Compound	System	Method	Cl rise (t = 13.78 fs) [Å]	Cl rise (t = 25.92 fs) [Å]	Cl rise (t = 43 fs) [Å]	Cl rise (t = 63.5 fs) [Å]	Cl rise (t = 83.49 fs) [Å]	Cl rise (t = 110.01 fs) [Å]
clean Mo(110) + 10.7 Cl/nm²	recoil ejection of Cl from the surface, PKA: outermost Cl with 1 Cl–Mo bond to the surface, E_PKA = 3.488 eV, direction: outward normal, cell: 0.84 nm², temperature: 0 K, one trajectory	r2SCAN molecular dynamics	0.58	1.02	1.55	2.08	2.53	3.06